ring fragment cyclo[CH₂CH₂CH₂CH₂CH₂CH₂] adsorbed on the Al-terminated Al₃Ti(110) facet by rev-vdW-DF2 (remark: this method missed its lab check) -> E_ad (negative = bound) -0.41 eV, formation energy w.r.t. CH₄(g) + H₂(g) 3.40 eV
atomic N adsorbed on chlorinated monoclinic HfO2(-111), with 2.3 terminal Cl and 6.9 bridging Cl per nm², θ = 0.76 nm⁻² by rev-vdW-DF2//r2SCAN+rVV10 (remark: not checked against measurements; at best metastable, as a reacted form is lower in r2SCAN+rVV10) -> energy of adsorption, negative when adsorption is favorable -1.21 eV, adsorption energy using one-half the total energy of free N₂ as the zero 3.95 eV